Computed values

According to r2SCAN shifted to the HSE06 gap, Hg4S6Si (Cc) has a theoretical E_onset − Eg of 0.08 eV, an E_onset (direct absorption, α = 10/μm) of 2.58 eV, a direct contribution to the absorption coefficient at 589 nm of 7.2 per μm and an ideal solar cell efficiency η (thickness L = 0.5 μm, direct absorption) of 30.6 %.

At the r2SCAN+rVV10 shifted to the HSE06 gap level, BrCeN (P4/nmm) shows a theoretical E_onset − Eg of 0.01 eV, an E_onset (direct absorption, α = 10/μm) of 2.56 eV, a direct contribution to the absorption coefficient at 589 nm of 0.00 per μm and an ideal solar cell efficiency η (thickness L = 0.5 μm, direct absorption) of 12.0 %.

According to r2SCAN shifted to the HSE06 gap, Li3NdTb2Se6 (C2/m) (remark: 4f levels left out) has a theoretical E_onset − Eg of 1.07 eV, an E_onset (direct absorption, α = 10/μm) of 3.38 eV, a direct contribution to the absorption coefficient at 589 nm of 0.00 per μm and an ideal solar cell efficiency η (thickness L = 0.5 μm, direct absorption) of 1.6 %.

According to r2SCAN+rVV10 shifted to the HSE06 gap, BaCu2SnSe4 (I222) has a theoretical E_onset − Eg of 0.72 eV, an E_onset (direct absorption, α = 10/μm) of 2.52 eV, a direct contribution to the absorption coefficient at 589 nm of 1.2 per μm and an ideal solar cell efficiency η (thickness L = 0.5 μm, direct absorption) of 18.6 %.

According to r2SCAN+rVV10 shifted to the HSE06 gap, SrTe2 (I4/mcm) has a theoretical E_onset − Eg of 1.20 eV, an E_onset (direct absorption, α = 10/μm) of 2.29 eV, a direct contribution to the absorption coefficient at 589 nm of 1.5 per μm and an ideal solar cell efficiency η (thickness L = 0.5 μm, direct absorption) of 6.6 %.

At the r2SCAN+rVV10 shifted to the HSE06 gap level, GeSb4S7 (P-3m1) shows a theoretical E_onset − Eg of 0.37 eV, an E_onset (direct absorption, α = 10/μm) of 1.52 eV, a direct contribution to the absorption coefficient at 589 nm of 33 per μm and an ideal solar cell efficiency η (thickness L = 0.5 μm, direct absorption) of 20.7 %.

At the r2SCAN+rVV10 shifted to the HSE06 gap level, BiGeKTe3 (P3m1) shows a theoretical E_onset − Eg of 0.24 eV, an E_onset (direct absorption, α = 10/μm) of 1.76 eV, a direct contribution to the absorption coefficient at 589 nm of 33 per μm and an ideal solar cell efficiency η (thickness L = 0.5 μm, direct absorption) of 24.2 %.

At the r2SCAN+U shifted to the HSE06 gap level, BiMoO4 (Pnc2) shows a theoretical E_onset − Eg of 0.17 eV, an E_onset (direct absorption, α = 10/μm) of 3.04 eV, a direct contribution to the absorption coefficient at 589 nm of 2.7 per μm and an ideal solar cell efficiency η (thickness L = 0.5 μm, direct absorption) of 26.9 %.

According to r2SCAN+rVV10 shifted to the HSE06 gap, Cs2TiSe2S (P-1) has a theoretical E_onset − Eg of 0.10 eV, an E_onset (direct absorption, α = 10/μm) of 3.23 eV, a direct contribution to the absorption coefficient at 589 nm of 0.00 per μm and an ideal solar cell efficiency η (thickness L = 0.5 μm, direct absorption) of 13.5 %.

According to r2SCAN shifted to the HSE06 gap, GaMo4Se8 (R3m) has a theoretical E_onset − Eg of 0.10 eV, an E_onset (direct absorption, α = 10/μm) of 1.96 eV, a direct contribution to the absorption coefficient at 589 nm of 4.2 per μm and an ideal solar cell efficiency η (thickness L = 0.5 μm, direct absorption) of 21.6 %.

According to r2SCAN+rVV10 shifted to the HSE06 gap, Br8NaOs2 (P-1) has a theoretical E_onset − Eg of 0.06 eV, an E_onset (direct absorption, α = 10/μm) of 1.02 eV, a direct contribution to the absorption coefficient at 589 nm of 11 per μm and an ideal solar cell efficiency η (thickness L = 0.5 μm, direct absorption) of 25.0 %.

According to r2SCAN+rVV10 shifted to the HSE06 gap, Po2SeSr3 (P-3m1) has a theoretical E_onset − Eg of 0.47 eV, an E_onset (direct absorption, α = 10/μm) of 2.98 eV, a direct contribution to the absorption coefficient at 589 nm of 0.00 per μm and an ideal solar cell efficiency η (thickness L = 0.5 μm, direct absorption) of 8.8 %.